Calculated properties

When C₈H₂₀Cu₂I₂N₄S₄ (space group #2) (at 2 GPa) is calculated with r2SCAN+D3(BJ) (remark: doubtful), the harmonic mean of the directional hole effective masses is 5.426 m_0.

We ran TASK on Zn₃Mg₂S₄Se (space group #119) and found that its harmonic mean of the directional hole effective masses is 0.642 m_0.

When Pb₄MgSSe₄ (space group #87) (-1% biaxial strain in the (001) plane) is calculated with SG4, the harmonic mean of the directional hole effective masses is 0.175 m_0, the strain energy is 2.642 meV per atom and the mean in-plane normal stress in the tension-positive convention is -1.620 GPa.

We ran PBEsol on PdRb₂H₆ (space group #225) (+0.5% biaxial strain in the (001) plane) (remark: doubtful) and found that its harmonic mean of the directional hole effective masses is 2.175 m_0.